TaMoN (001) on ScNbO4 (010) / r²SCAN+rVV10 (remark: this method failed a lab check: work of separation) / work of separation 1.66 J/m²
MgTe2 (110) on c-BN (110), coincidence cell 2 / r²SCAN+rVV10 / work of separation 0.354 J/m² / shortest distance across 2.34 Å / interface dipole -0.245 eV
PtTe (0001) on CaZn2As2 (0001) / r²SCAN+rVV10 (remark: this method failed a lab check: work of separation) / work of separation 0.835 J/m²
ZnAl2Se4 (100) on GaP (100) / r²SCAN+rVV10 / work of separation 0.660 J/m² / shortest distance across 2.51 Å / interface dipole 0.233 eV
Fm-3m RbBr(110) on Fm-3m Ba2MgWO6(110) / r²SCAN+rVV10 / work of separation 0.518 J/m² / shortest distance across 2.64 Å / interface dipole -1.43 eV
hexagonal La (0001) on W5Si3 (110) / r²SCAN+rVV10 / work of separation 2.90 J/m² / shortest distance across 2.95 Å / contact potential -1.29 eV
TlSbTe2 (0001) on RuP2 (010) / r²SCAN+rVV10 / work of separation 0.667 J/m² / shortest distance across 2.77 Å / interface dipole -1.26 eV
F-43m AlSb(110) on P21/m Bi2In4S9(001) / r²SCAN+rVV10 / work of separation 0.783 J/m² / shortest distance across 2.24 Å / interface dipole -0.313 eV
SrTiO3 (100) on Sr2Ta2O7 (010), coincidence cell 2 / r²SCAN+rVV10 / work of separation 1.39 J/m² / shortest distance across 2.15 Å / interface dipole 0.646 eV
CoSi (100) on TaP (101) / r²SCAN+rVV10 / work of separation 3.23 J/m² / shortest distance across 2.08 Å / contact potential -0.100 eV
BaSiN2 (010) on orthorhombic BaTiO3 (010) / r²SCAN+rVV10 / work of separation 0.551 J/m² / shortest distance across 2.68 Å / interface dipole -1.53 eV
Ta2Se (001) on bcc W (110) / r²SCAN+rVV10 / work of separation 1.49 J/m² / shortest distance across 2.49 Å / contact potential -1.11 eV
YbHg (110) on Cu (100), coincidence cell 4 / r²SCAN+rVV10 / work of separation 2.45 J/m² / shortest distance across 2.65 Å / contact potential -1.21 eV
Mo2N (001) on SrTiO3 (100) / r²SCAN+rVV10 (remark: this method failed a lab check: work of separation) / work of separation 2.25 J/m²
rhombohedral GeTe (11-20) on Se (10-10) / r²SCAN+rVV10 / work of separation 0.289 J/m² / shortest distance across 3.07 Å / interface dipole -0.0316 eV
Fm-3m BaTe(100) on F-43m InP(110) / r²SCAN+rVV10 / work of separation 0.374 J/m² / shortest distance across 3.04 Å / interface dipole -1.08 eV